Cu$_2$GeS$_3$ (Imm2, no. 44), (1 0 0) surface plane, 5.6-Å-thick slab by r2SCAN -> average nearest-neighbor distance 2.212 Å, film thickness (nucleus to nucleus) 4.224 Å, minimum interatomic distance 2.164 Å
InSb$_2$Se (R3m, no. 160), ultrathin sheet, 3-layer slab by r2SCAN+D3(BJ) -> average nearest-neighbor distance 2.787 Å, separation of the outermost nuclei along the surface normal 21.07 Å, average interlayer distance d 7.921 Å
Al$_3$NiTi$_2$ (P6$_3$/mmc, no. 194), (10$\bar{1}$0) surface plane, 4.4-Å-thick slab by PBEsol -> average nearest-neighbor distance 2.507 Å, film thickness (nucleus to nucleus) 3.059 Å, minimum interatomic distance 2.471 Å
CdYCsBr$_6$ (P312, no. 149), (11$\bar{2}$0) surface plane, 14.3-Å-thick slab by HSE06 -> average nearest-neighbor distance 2.810 Å, film thickness (nucleus to nucleus) 13.92 Å, minimum interatomic distance 2.512 Å
Zn$_2$SnCdTe$_4$ (I$\bar{4}$, no. 82), (1 0 0) surface plane, 16.3-Å-thick slab by HSE06 -> average nearest-neighbor distance 2.690 Å, film thickness (nucleus to nucleus) 16.02 Å, minimum interatomic distance 2.519 Å
SnCsFBr$_2$ (P2$_1$/m, no. 11), (0 1 0) surface plane, 10.9-Å-thick slab by HSE06 -> average nearest-neighbor distance 2.578 Å, film thickness (nucleus to nucleus) 9.096 Å, minimum interatomic distance 2.025 Å
Ag$_8$Au, slab model of the (110) surface, roughly 12 Å in thickness, a {100} face of the cubic parent, outermost silver substituted with copper by PBEsol -> average nearest-neighbor distance 2.687 Å, separation of the outermost nuclei along the surface normal 9.410 Å, substituent–host NN distance in the slab 2.589 Å
IrRuTaMg (F$\bar{4}$3m, no. 216), (1 1 0) surface plane, 11.0-Å-thick slab by r2SCAN -> average nearest-neighbor distance 2.625 Å, film thickness (nucleus to nucleus) 9.693 Å, minimum interatomic distance 2.559 Å
Ag$_2$Mg$_4$Ca (P4$_2$/mnm, no. 136), (0 0 1) surface plane, 6.8-Å-thick slab by r2SCAN -> average nearest-neighbor distance 2.840 Å, film thickness (nucleus to nucleus) 4.475 Å, minimum interatomic distance 2.742 Å
ordered Mg$_{0.5}$Cd$_{0.5}$Se$_{0.75}$Te$_{0.25}$ (R3m, no. 160), (11$\bar{2}$0) surface plane, 4.3-Å-thick slab by HSE06 -> average nearest-neighbor distance 2.553 Å, film thickness (nucleus to nucleus) 3.085 Å, minimum interatomic distance 2.494 Å
RuTi$_2$Si$_2$, slab model of the (100) surface, thickness ≈ 9 Å, indices referred to the ordered cell, Hf substituted for the outermost Ti by PBEsol -> average nearest-neighbor distance 2.478 Å, separation of the outermost nuclei along the surface normal 8.170 Å, substituent–host NN distance in the slab 2.683 Å
YPt2Si (Pnma), (100) surface, 3.6 Å film by r2SCAN -> average nearest-neighbor distance 2.525 Å, film thickness (nucleus to nucleus) 1.933 Å, minimum interatomic distance 2.417 Å
Ga$_2$Ca$_3$O$_6$ (I4/mmm, no. 139), (1 0 1) surface plane, 7.4-Å-thick slab by HSE06 -> average nearest-neighbor distance 1.993 Å, film thickness (nucleus to nucleus) 7.018 Å, minimum interatomic distance 1.824 Å
1T-NbTe$_2$, ultrathin sheet, 4-layer slab by r2SCAN+D3(BJ) -> average nearest-neighbor distance 2.796 Å, separation of the outermost nuclei along the surface normal 24.21 Å, average interlayer distance d 6.855 Å
SnInAu$_4$Sb$_2$ (I4/mmm, no. 139), (1 0 0) surface plane, 5.6-Å-thick slab by r2SCAN -> average nearest-neighbor distance 2.772 Å, film thickness (nucleus to nucleus) 3.118 Å, minimum interatomic distance 2.749 Å
ZnCsBr$_3$ (C2/m, no. 12), (1 1 0) surface plane, 7.7-Å-thick slab by HSE06 -> average nearest-neighbor distance 2.643 Å, film thickness (nucleus to nucleus) 6.644 Å, minimum interatomic distance 2.338 Å
Pd3Se (Cmcm), (100) surface, 11.5 Å film by r2SCAN -> average nearest-neighbor distance 2.408 Å, film thickness (nucleus to nucleus) 10.30 Å, minimum interatomic distance 2.358 Å
Ga$_2$Co$_3$Fe (P4/mmm, no. 123), (1 1 0) surface plane, 6.0-Å-thick slab by PBEsol -> average nearest-neighbor distance 2.393 Å, film thickness (nucleus to nucleus) 4.417 Å, minimum interatomic distance 2.348 Å
FeZr$_2$Sc (Pnma, no. 62), (0 0 1) surface plane, 8.5-Å-thick slab by r2SCAN -> average nearest-neighbor distance 2.478 Å, film thickness (nucleus to nucleus) 7.312 Å, minimum interatomic distance 2.379 Å
Ni$_5$Ir (Cm, no. 8), (0 1 0) surface plane, 5.1-Å-thick slab by PBEsol -> average nearest-neighbor distance 2.404 Å, film thickness (nucleus to nucleus) 3.735 Å, minimum interatomic distance 2.378 Å
NiPt$_2$CoFe$_6$ (P4mm, no. 99), (1 1 0) surface plane, 5.8-Å-thick slab by r2SCAN -> average nearest-neighbor distance 2.468 Å, film thickness (nucleus to nucleus) 4.274 Å, minimum interatomic distance 2.350 Å
TiTe$_4$, slab model of the (110) surface, ~14 Å thick, outermost Te replaced by S by PBEsol -> average nearest-neighbor distance 2.670 Å, separation of the outermost nuclei along the surface normal 12.36 Å, substituent–host NN distance in the slab 2.382 Å
cubic Sn$_3$Y, (1 1 1) surface plane, 5.4-Å-thick slab by r2SCAN -> average nearest-neighbor distance 3.198 Å, film thickness (nucleus to nucleus) 2.815 Å, minimum interatomic distance 3.168 Å
Co$_2$Sc$_2$Si (C2/c, no. 15), (0 1 0) surface plane, 10.0-Å-thick slab by r2SCAN -> average nearest-neighbor distance 2.391 Å, film thickness (nucleus to nucleus) 8.798 Å, minimum interatomic distance 2.250 Å